Calculations on NpCe$_2$N$_4$ [Pbam] with r2SCAN yield a Np 5f PDOS per atom integrated over occupied states of 3.7, a centre of gravity of the occupied Np 5f states with respect to the Fermi energy of -1.91 eV, a N 2p PDOS per atom integrated over occupied states of 3.7 and a centre of gravity of the occupied N 2p states with respect to the Fermi energy of -3.18 eV. Calculations on RuBi$_2$O$_5$ [P2$_1$/c] with r2SCAN yield an O 2p PDOS per atom integrated over occupied states of 4.9 and an oxygen 2p band centre (filled states only, valence band top at zero) of -4.31 eV. Calculations on Pt$_3$OsTh$_2$Si$_4$ [P$\bar{4}$m2] with r2SCAN yield a Th 6d PDOS per atom integrated over occupied states of 2.9, a centre of gravity of the occupied Th 6d states with respect to the Fermi energy of -3.08 eV, a Th 5f PDOS per atom integrated over occupied states of 0.6, a centre of gravity of the occupied Th 5f states with respect to the Fermi energy of -2.20 eV, an Os 5d PDOS per atom integrated over occupied states of 7.1 and a centre of gravity of the occupied Os 5d states with respect to the Fermi energy of -2.90 eV. With r2SCAN, we obtain for ZnCo$_{14}$Fe [Amm2] a Fe 3d PDOS per atom integrated over occupied states of 6.7, a centre of gravity of the occupied Fe 3d states with respect to the Fermi energy of -3.17 eV, a Co 3d PDOS per atom integrated over occupied states of 7.8, a centre of gravity of the occupied Co 3d states with respect to the Fermi energy of -2.77 eV, a Zn 3d PDOS per atom integrated over occupied states of 9.9 and a centre of gravity of the occupied Zn 3d states with respect to the Fermi energy of -7.82 eV.